Calculated properties

Q: What does DFT (PBEsol) give for tetragonal LuNi₂B₂C (#139)?
A: The formation energy is -0.54 eV atom⁻¹.

Q: What does DFT (PBEsol) give for orthorhombic MgSn₂O₅ (#63)?
A: The formation energy is -2.00 eV atom⁻¹.

Task: estimate the DFT (LDA) result for TiMoN2 (P-3m1).
Answer: formation energy -1.40 eV atom⁻¹

Task: estimate the PET-OMat-S (machine-learned potential) result for CdSnSTe (R3m).
Answer: formation energy -0.35 eV atom⁻¹

Q: What does DFT (LDA) give for MoReS4 (P-6m2)?
A: The formation energy is -0.77 eV atom⁻¹.

As measured, TiO2 (P42/mnm) has a formation enthalpy of -944.6 kJ/mol (rutile, 298.15 K).
Task: estimate the DFT (PBE) result for rutile TiO2 (P42/mnm).
Answer: formation energy -3.00 eV atom⁻¹

Q: What does SevenNet-l3i5 (machine-learned potential) give for beta1-NiZn (#123)?
A: The formation energy is -0.26 eV atom⁻¹.

Q: What does DFT (PBEsol) give for tetragonal PbLa₂ZrO₆ (#121)?
A: The formation energy is -2.59 eV atom⁻¹.

Q: What does MACE-MPA-0 (machine-learned potential) give for TiInN2 (C2/m)?
A: The formation energy is -0.55 eV atom⁻¹.

Task: estimate the DFT (PBEsol) result for orthorhombic NaAuO (#67).
Answer: formation energy -0.72 eV atom⁻¹

Q: What does MACE-MPA-0 (machine-learned potential) give for CoNi6Cu (P4/mmm)?
A: The formation energy is 0.01 eV atom⁻¹.

Task: estimate the DFT (PBEsol) result for baddeleyite-type TaNO.
Answer: formation energy -2.09 eV atom⁻¹

Q: What does WC give for InAlO3 (R3m) (remark: doubtful: it includes the strain energy of another functional's geometry)?
A: The formation energy is -2.23 eV atom⁻¹.

Task: estimate the DFT (r2SCAN) result for orthorhombic Zn₅SeTe₄ (#44).
Answer: formation energy -0.61 eV atom⁻¹

Q: What does r2SCAN+rVV10 give for trigonal AlB₃N₃As (#156) (remark: doubtful: it includes the strain energy of another functional's geometry)?
A: The formation energy is -0.84 eV atom⁻¹.

Task: estimate the DFT (PBEsol) result for monoclinic In₂Ga₈As₅Sb₅ (#8).
Answer: formation energy -0.17 eV atom⁻¹

Q: What does r2SCAN+rVV10 give for trigonal ScGeBi₃Se₇ (#156)?
A: The formation energy is -0.69 eV atom⁻¹.

Task: estimate the DFT (LDA) result for rhombohedral TiMoN (#160) (remark: doubtful: it includes the strain energy of another functional's geometry).
Answer: formation energy -1.03 eV atom⁻¹

Q: What does LAK give for trigonal TaWC (#156)?
A: The formation energy is -0.35 eV atom⁻¹.

Q: What does DFT (PBEsol) give for orthorhombic MgGeCS (#25)?
A: The formation energy is -0.05 eV atom⁻¹.

Task: estimate the vdW-DF-cx result for InGaAsSb (Cm).
Answer: formation energy -0.12 eV atom⁻¹

Q: What does DFT (PBEsol) give for rhombohedral GeSi₃C₄ (#160)?
A: The formation energy is 0.57 eV atom⁻¹.

Task: estimate the DFT (r2SCAN) result for tetragonal HfWO₅ (#107) (remark: doubtful: it includes the strain energy of another functional's geometry).
Answer: formation energy -2.74 eV atom⁻¹

Task: estimate the DFT (PBEsol) result for Mo2CoNi (Pmmm) (remark: doubtful: it includes the strain energy of another functional's geometry).
Answer: formation energy 0.00 eV atom⁻¹

Q: What does SCAN give for trigonal Pt₂Ni₃Ge₂Si₃ (#156) (remark: doubtful: it includes the strain energy of another functional's geometry)?
A: The formation energy is -0.15 eV atom⁻¹.

Task: estimate the DFT (r2SCAN) result for InGaAl2O6 (Cm) (remark: doubtful: it includes the strain energy of another functional's geometry).
Answer: formation energy -2.47 eV atom⁻¹

Task: estimate the PET-OMat-S (machine-learned potential) result for rhombohedral HfTi₄V₂N₇ (#160).
Answer: formation energy -1.55 eV atom⁻¹

Task: estimate the DFT (LDA) result for hexagonal FeTe (P63/mmc) (started as Pnma) (remark: doubtful: it includes the strain energy of another functional's geometry).
Answer: formation energy -0.05 eV atom⁻¹

Task: estimate the DFT (PBE) result for monoclinic SnGe₉ (#8).
Answer: formation energy 0.02 eV atom⁻¹

Task: estimate the rev-vdW-DF2 result for monoclinic TiSn₂S₃Se₃ (#8).
Answer: formation energy -0.66 eV atom⁻¹

Task: estimate the DFT (r2SCAN) result for tetragonal Cr₂SeTe (#99) (remark: doubtful: it includes the strain energy of another functional's geometry).
Answer: formation energy -0.05 eV atom⁻¹

Q: What does SevenNet-l3i5 (machine-learned potential) give for rhombohedral AuInSSe (#160)?
A: The formation energy is -0.17 eV atom⁻¹.